DFT results

Within DFT-HSE06, interstitial O near the interface of Al2SiO5 on GaN(0001) (0.0 Å into the amorphous Al2SiO5 from interface 2, the N face, (000-1), of GaN against Al2SiO5, bonded to 1 Al + 3 Ga at charge +2, bonded to 1 Ga + 2 Si at charge -2) (remark: one site in one model; a metastable level; this method missed its lab check) is found to have a transition level above valence band of amorphous Al2SiO5 (-1/-2) of 3.23 eV and a transition level below conduction band of amorphous Al2SiO5 (-1/-2) of 2.49 eV.